First-principles data

Compound & Symmetry & System & Functional & Remark & Result \\
\hline
cristobalite-like GeSe$_2$ & I$\bar{4}$2d, No. 122 & interstitial Mo (Mo$_{i}$) & DD-RSH-CAM & a lower state may be missing; this method missed its lab check on levels & emission width at 300 K (hole capture at charge +1) 0.25 eV \\
GaAl3P4 & P-43m & Co on Al's site, an ordered alloy & HSE06 & this method missed its lab check on levels & emission width at 300 K (electron capture at charge 0) 0.25 eV \\
AlSb & - & Pd at the Al position (Pd$_{Al}$) & DD-RSH-CAM & - & emission width at 300 K (hole capture at charge -2) 0.21 eV \\
wurtzite BeO & - & interstitial Ti (Ti$_{i}$) & DD-RSH-CAM & a lower state may be missing; the guest may have taken a host atom's site; this method missed its lab check on levels & emission width at 300 K (electron capture at charge +3) 0.94 eV \\
CdI2-type HfS$_2$ & - & Pd at the Hf position (Pd$_{Hf}$) & HSE06 & a lower state may be missing & emission width at 300 K (hole capture at charge -1) 0.45 eV \\
cubic ordered ZnSe$_{0.25}$S$_{0.75}$ & P$\bar{4}$3m, No. 215 & interstitial W (W$_{i}$), an ordered alloy & HSE06 & a lower state may be missing; this method missed its lab check on levels & emission width at 300 K (hole capture at charge +1) 0.31 eV \\
ordered Hf$_{0.5}$Zr$_{0.5}$O$_2$ & P$\bar{1}$, No. 2 & Rh at the Zr position (Rh$_{Zr}$), an ordered alloy & DD-RSH-CAM & - & emission width at 300 K (electron capture at charge 0) 0.65 eV \\
B3 AlP & - & Ba at the Al position (Ba$_{Al}$) & HSE06 & not checked against measurements & emission width at 300 K (hole capture at charge -1) 0.32 eV \\
ZrSiO4 & I41/amd & B on Si's site & DD-RSH-CAM & this method missed its lab check on levels & emission width at 300 K (electron capture at charge 0) 0.88 eV \\
rhombohedral TiBaO$_3$ & R3m, No. 160 & vanadium at the Ti position & DD-RSH-CAM & this method missed its lab check on levels & emission width at 300 K (hole capture at charge -1) 0.81 eV \\
InAlP2 & P-4m2 & Ir on Al's site & HSE06 & a lower state may be missing & emission width at 300 K (hole capture at charge -1) 0.25 eV \\